Ru(0001)–TaN-terminated tungsten carbide-type TaN(10−11) interface by r²SCAN+rVV10 -> ideal work of separation 4.10 J/m2, adhesion work (no more than twice the surface energy of the metal) 4.10 J/m2, Young contact angle θY 75 °, interlayer distance at the interface 2.07 Å
In0.25Ga0.75As/GaAs(001) heterojunction with an interfacial Bi_As defect, 1.56×10¹⁴ cm⁻² by DFT-r2SCAN -> E_rel (As site, GaAs interior, main interface site = 0) 0.01 eV, energy with respect to the principal interfacial site when replacing As in the eighth atomic plane of GaAs 0.01 eV, ΔE vs. main interface site (As site, GaAs atomic layer 4) 0.00 eV, energy at the As site in the second atomic layer of GaAs relative to the main interface site 0.00 eV, relative energy E_rel at the arsenic site in the 1st atomic plane of In0.25Ga0.75As (main interface site taken as zero) 0.04 eV, E_rel (As site, In0.25Ga0.75As interior, main interface site = 0) 0.03 eV
crystalline TiC on amorphous Al2O3 with 2 O/nm² between them by r²SCAN with HSE06 band edges (remark: a learned potential made the glass; doubtful) -> ΦBp 4.592 eV
hexagonal K3P(10-10)/monoclinic As2Te3(100) by r²SCAN+rVV10 -> ideal work of separation 0.48 J/m2, shortest nearest-neighbor distance across the interface 3.29 Å, interfacial dipole shift -2.17 eV